At the r²SCAN+rVV10 level, Pna21 CdP2(100) on P4/nmm BiOF(001) shows a work of separation per unit area of 0.51 J m-2, a minimum distance across the interface d_min of 2.45 angstrom and an interface dipole (ID) of 0.49 eV.
At the HSE06 + spin-orbit coupling level, In0.9375Al0.0625As0.875Sb0.125/Al0.0625Ga0.9375Sb on InAs(001) shows an electron barrier from In0.9375Al0.0625As0.875Sb0.125 into Al0.0625Ga0.9375Sb of 0.838 eV, a hole barrier from In0.9375Al0.0625As0.875Sb0.125 into Al0.0625Ga0.9375Sb of -0.440 eV, a computed energy gap of In0.9375Al0.0625As0.875Sb0.125 of 0.254 eV and a computed energy gap of Al0.0625Ga0.9375Sb of 0.652 eV.
At the r²SCAN+rVV10 level, CuAu(101) on Mo-ended MoC(0001) (tungsten carbide structure) shows an interface separation energy of 3.76 J m-2, a work of adhesion (limited to the metal's work of cohesion) of 2.81 J m-2, a θ_c of 0 ° and an interface spacing of 2.25 angstrom.
According to r²SCAN with hybrid band edges, the a-AlSmO3–Si interface (remark: a learned potential made the glass; this method failed its lab check; 4f levels left out) has an electron barrier from Si into AlSmO3 of 2.06 eV and a hole barrier from Si into AlSmO3 of 3.05 eV.
According to r²SCAN+rVV10, PbZrO3(100) (Pbam) on top of BiSe2(100) (C2/m) has a work of separation per unit area of 0.95 J m-2, a minimum distance across the interface d_min of 2.26 angstrom and an interface dipole (ID) of -1.97 eV.
According to r²SCAN with HSE06 band edges, the MgEr/GaN(0001) interface (remark: this method failed its lab check; 4f levels left out) has a φ_Bn of 0.25 eV and a φ_Bp of 2.90 eV.
At the r²SCAN+rVV10 with HSE06 band edges level, Pm-3m RuAl(110) on Ia-3 La2O3(110) (remark: this method failed a lab check: a barrier's change between two metals on one substrate) shows a φ_Bn of 2.09 eV and a φ_Bp of 2.82 eV.
According to r²SCAN+rVV10, NiAl(110) on MoSi2(110) (molybdenum disilicide structure) has an interface separation energy of 3.39 J m-2, a work of adhesion (limited to the metal's work of cohesion) of 3.39 J m-2, a θ_c of 46 ° and an interface spacing of 2.16 angstrom.
At the r²SCAN+rVV10 with HSE06 band edges level, C2/c Li3TaO4(001) on P-3m1 BaMg2Bi2(0001) shows a hole barrier from Li3TaO4 into BaMg2Bi2 of -5.03 eV and an electron barrier from BaMg2Bi2 into Li3TaO4 of 0.56 eV.
At the r²SCAN+rVV10 with HSE06 band edges level, the rock salt-structured LiCl(001)/Ni(001) interface shows a φ_Bn of 3.48 eV.
According to r²SCAN+rVV10, Pnnm RuAs2(101) on F-43m ErNiSb(100) has a work of separation per unit area of 2.38 J m-2, a minimum distance across the interface d_min of 2.37 angstrom and an interface dipole (ID) of 1.24 eV.
According to r²SCAN+rVV10, Ge2Sb2Te5(0001) (P-3m1) on top of GaSb(111)A (F-43m) has a work of separation per unit area of 0.47 J m-2, a minimum distance across the interface d_min of 2.87 angstrom and an interface dipole (ID) of 0.21 eV.
At the r²SCAN+rVV10 level, CrO2(110) (P42/mnm) on top of Fe3Si(110) (Fm-3m) shows a work of separation per unit area of 3.27 J m-2, a minimum distance across the interface d_min of 1.71 angstrom and a contact potential of 1.23 eV.
At the r²SCAN+rVV10 with HSE06 band edges level, SrCaGe(001) (Pnma) on a Mg2PN3(100) (Cmc21) substrate shows a hole barrier from SrCaGe into Mg2PN3 of 2.36 eV and an electron barrier from Mg2PN3 into SrCaGe of -1.93 eV.
According to r²SCAN+rVV10, the ZrO2(001) (tetragonal zirconia type)/CoAl(110) interface has an interface spacing of 1.62 angstrom.
According to r²SCAN+rVV10, Sb(0001) (R-3m) on top of Sn2S3(001) (Pnma) (remark: this method failed a lab check: work of separation) has a work of separation per unit area of 0.26 J m-2.